First-principles data

| crystal | symmetry | system | functional | result |
|---|---|---|---|---|
| sodium niobium sulfide NaNbS2 | P6_3/mmc | for T = 300 K | DFT-r2SCAN | median speed (heat carriers along the best direction) 2.8 km/s; median lifetime (heat carriers along the best direction) 11 ps |
| BaCl2·H2O | Pnma | - | DFT-r2SCAN | highest phonon frequency 3749 cm-1; highest longitudinal phonon frequency at gamma 3749 cm-1; mean phonon frequency 662 cm-1; Debye temperature of the mean phonon frequency 1269 K; widest phonon gap 1924 cm-1; zero point energy 123.1 meV/atom |